Task: estimate the GGA-PBEsol result for tetragonal Ti$_2$Rh [I4/mmm] (at the r2SCAN equilibrium geometry).
Answer: ballistic conductance per unit area across the (001) plane 0.423 ×10¹⁵ S/m², ballistic conductance per unit area across the (100) plane 0.593 ×10¹⁵ S/m², ballistic conductance per unit area across the (110) plane 0.519 ×10¹⁵ S/m², ballistic conductance per unit area across the (101) plane 0.573 ×10¹⁵ S/m² and ballistic conductance per unit area across the (111) plane 0.523 ×10¹⁵ S/m²

Task: estimate the LAK result for L12 lanthanum tristannide (remark: not checked against measurements; the lattice has imaginary phonons at 295 K in one or more functionals).
Answer: ballistic conductance per unit area across the (001) plane 0.809 ×10¹⁵ S/m², ballistic conductance per unit area across the (110) plane 0.786 ×10¹⁵ S/m², ballistic conductance per unit area across the (111) plane 0.781 ×10¹⁵ S/m² and ballistic conductance per area, mean over all planes 0.798 ×10¹⁵ S/m²

Q: What does HSE give for hexagonal MgGa$_2$ [P6$_3$/mmc] (at the r2SCAN equilibrium geometry)?
A: The ballistic conductance per unit area across the (0001) plane is 0.375 ×10¹⁵ S/m², the ballistic conductance per unit area across the (10-10) plane is 0.470 ×10¹⁵ S/m², the ballistic conductance per unit area across the (11-20) plane is 0.484 ×10¹⁵ S/m² and the ballistic conductance per unit area across the (10-11) plane is 0.462 ×10¹⁵ S/m².

Task: estimate the LAK result for orthorhombic TiRuGe [Ima2] (r2SCAN-optimized geometry with lattice parameters c < a < b).
Answer: ballistic conductance per unit area across the (111) plane 0.186 ×10¹⁵ S/m²